Formula  Space group  Case  Theory  Remark  Result
loss of Br⁻ from gaseous InF2Br⁻ to give InF2  -  -  ωB97M-V//ωB97X-D3(BJ)  not checked against measurements  dissociation energy at 0 K 2.27 eV
titanium disilicide (TiSi2)  Fddd  C54 structure, axes b < a < c, in biaxial tension in (001), equal strains in the plane, free along its normal  DFT-r2SCAN  -  distance between the Si-Si neighbours that the load stretches most (at 0% biaxial strain) 2.678 Å; distance between the Si-Si neighbours that the load stretches most (at 0.8% biaxial strain) 2.700 Å; distance between the Si-Si neighbours that the load stretches most (at 2% biaxial strain) 2.733 Å; distance between the Si-Si neighbours that the load stretches most (at 4% biaxial strain) 2.797 Å; distance between the Si-Si neighbours that the load stretches most (at 6% biaxial strain) 2.876 Å; distance between the Si-Si neighbours that the load stretches most (at 8% biaxial strain) 2.967 Å
gas-phase reaction [PbMe2]2 → 2 PbMe2  -  -  a collision-limit estimate on r²SCAN-D4//PBE0-D3(BJ)  not checked against measurements  log10 of an upper bound on the high-pressure rate constant in s⁻¹ (200 °C) 10.5; log10 of an upper bound on the high-pressure rate constant in s⁻¹ (300 °C) 11.8; log10 of an upper bound on the high-pressure rate constant in s⁻¹ (400 °C) 12.7
threefold-coordinated Si atom with one dangling bond and three Si neighbours, near the interface between Al2O3 and Si(001)  -  0.9 Å into the Si from interface 1, the upper (001) face of Si against Al2O3, total charge 0, reaction: Si-H + H2O → Si-OH + H2  RPBE + transition-state theory with a kT/h prefactor  one path at one site in one model; a route with other bond changes is lower; not checked against measurements  log10 of the zero-point-corrected forward rate per second (at 125 °C) -3.8; log10 of the zero-point-corrected forward rate per second (at 400 °C) 3.3; log10 of the zero-point-corrected reverse rate per second (at 125 °C) -7.9; log10 of the zero-point-corrected reverse rate per second (at 400 °C) 0.8
interstitial carbon beneath the stepped Mo(321) surface  -  C areal density 1.8 nm⁻², energetically preferred site in the top 2.15 Å of the solid  rev-vdW-DF2  this method missed its lab check on pure metals  absorption energy (C taken from gaseous CH4 minus 2 H2, negative if exothermic) 1.69 eV; energy relative to C on the surface 0.70 eV
(0001) surface of β-Si3N4 terminated by NH2 (6.0 nm⁻²) and NH (6.0 nm⁻²)  -  etch step (*N)2(*NH)Ge(NH2) + HF(g) + H2O(g) → (*N)2(*NH)GeF + H2O(g) + NH3(g) (HF replacing NH2, with H2O as the proton's relay; Ge in place of the reacting Si atom), 1.50 nm² surface cell  r²SCAN+rVV10  not checked against measurements  co-adsorption energy of both molecules before reaction (negative if bound) -1.40 eV; reaction energy (from the separated reactants to the separated products) -0.65 eV; reaction energy (from the separated reactants to the adsorbed products, before desorption) -1.45 eV; desorption energy of both gaseous products 0.80 eV
SiO2(101) surface (α-cristobalite) bearing 4.9 OH/nm² as single silanols  -  reaction O-HfI3* + H2S → O-HfI2(SH)* + HI (co-reactant's ligand exchange; following O-H* + HfI4 → O-HfI3* + HI; the grafted Hf is bonded to one O and one OH of the surface), 1.63 nm² surface cell  transition-state theory on HSE06-D3(BJ)//r²SCAN+rVV10  r2SCAN+rVV10 missed its lab check on barriers; the products lie above the transition state  log10 of the rate of crossing the barrier in s⁻¹ (from the gas at 1 Torr, per free site, 100 °C) -3.7; log10 of the rate of crossing the barrier in s⁻¹ (from the gas at 1 Torr, per free site, 200 °C) -2.6; log10 of the rate of crossing the barrier in s⁻¹ (from the gas at 1 Torr, per free site, 300 °C) -2.0; log10 of the rate of crossing the barrier in s⁻¹ (from the gas at 1 Torr, per free site, 400 °C) -1.5; log10 of the rate constant of crossing the barrier in s⁻¹ (from the adsorbed state, 100 °C) -1.1; log10 of the rate constant of crossing the barrier in s⁻¹ (from the adsorbed state, 200 °C) 1.5
amorphous MgSiO3  -  reaction Si-O + NH3 → Si-NH2 + H-O of one molecule with one Si-O bond, at one 1.65 Å bond picked for a low transition state, with the attacked Si bonded to 4 O, and the leaving O to 1 Si and 2 Mg at angles of 93° and 113° to the bond  r²SCAN+rVV10  barely checked against measurements; a learned potential made the glass; other bonds change too; probably about 0.2 eV too low, to judge by coupled cluster on molecules; the search is unsure in glasses with a metal; the highest of 2 saddles; includes the molecule's move from another atom, where it may react more easily  activation barrier (from the molecule's lowest state beside the bond) 1.91 eV
bare c(4×4)β-reconstructed GaAs(001) surface  -  reaction H2(g) → H* + H* (dissociative adsorption) at the two atoms of one dimer (bare As and bare As), central member of a block of dimers, supercell area 1.28 nm²  transition-state theory on r²SCAN+rVV10  this method missed its lab check on barriers  log10 of the rate of crossing the barrier in s⁻¹ (from the gas at 1 Torr, per free site, 400 °C) -11.3; log10 of the rate of crossing the barrier in s⁻¹ (from the gas at 1 Torr, per free site, 550 °C) -8.5; log10 of the rate of crossing the barrier in s⁻¹ (from the gas at 1 Torr, per free site, 700 °C) -6.5
Si4O5N2 on Si(001)  -  Si atom (bonded to 1 O at 1.67 Å, 1 N at 1.78 Å and 2 Si at 2.37 to 2.40 Å; 0.7 Å into the Si from the interface) in a stack  HSE06 ΔSCF  atoms' shifts narrowly missed their lab check; one small model of the interface; the frozen core made Si's shifts 12% too large in test molecules  core-level Si 2p binding-energy shift (relative to the mean line inside the Si) 1.86 eV
anatase TiO2 co-doped with 1 Ca on Ti and 2 F on O sites per 8 formula units  -  lowest-energy arrangement identified, zero stress, space group P-42m, ideal anatase cell setting with a ≤ b  DFT (LDA)  the same calculation in PBEsol on the r2SCAN+rVV10 structure missed its lab check  optical permittivity along a 5.62; optical permittivity along b 5.62; optical permittivity along c 5.28
gaseous AsF4  -  name: arsenic tetrafluoride  ωB97M-V//ωB97X-D3(BJ)  not checked against measurements  vertical ionization energy 11.67 eV; vertical electron affinity 3.22 eV; adiabatic electron affinity 4.43 eV; anion vertical detachment energy 5.30 eV
copper vacancy on the (110) face of fcc copper  -  unreconstructed surface  r²SCAN + transition-state theory with r²SCAN vibrations  this method missed its lab check on pure metals' adatoms  log10 of the defect's own diffusion coefficient in cm²/s at 300 °C (along [-110]) -7.8; log10 of the surface mass-transport diffusivity δD in cm³/s at 100 °C (along [-110]) -22.9; log10 of the surface mass-transport diffusivity δD in cm³/s at 300 °C (along [-110]) -18.4; log10 of the surface mass-transport diffusivity δD in cm³/s at 400 °C (along [-110]) -17.1
amorphous In-Ga oxide (In:Ga = 1:5)  -  O atom (bonded to 1 In and 2 Ga; 2.52 Å from the defect) at an O vacancy holding two H (charge 0; as two H on metals; the missing O was bonded to 1 In and 3 Ga; nearest metals Ga at 2.1 Å, Ga at 2.1 Å, In at 2.3 Å, Ga at 2.8 Å and In at 3.5 Å)  LAK on r²SCAN geometries  such values missed their lab check; a learned potential made the glass  quadrupole coupling C_Q of ¹⁷O 4.15 MHz
amorphous TiO2 surface bearing 4.1 OH groups per nm²  -  H2O adsorbed on a full inhibitor layer of aniline (bound by aniline + OH* → C6H6N* + H2O; 2.7 per nm²), 1.46 nm² supercell  r²SCAN+rVV10  this method missed its lab check on layers' densities and losses; one patch of a glass that a learned potential made  molecular adsorption energy (negative if bound) -0.74 eV
In-Ga-Zn oxide (amorphous, 5:1:3 metal atomic ratio)  -  In atom (bonded to 5 O; to 6 O without the defect; 3.20 Å from the defect) at interstitial H (charge -1; as a hydroxyl; nearest metals Zn at 2.6 Å, In at 2.8 Å, In at 2.9 Å, In at 3.1 Å and In at 3.1 Å)  LAK on r²SCAN geometries  such values missed their lab check, which had only other elements; a learned potential made the glass; metals trap two of the electrons, and in HSE06 such forms are almost never as stable as charge +1; includes a lasting rearrangement of the glass  quadrupole coupling C_Q of ¹¹⁵In -324 MHz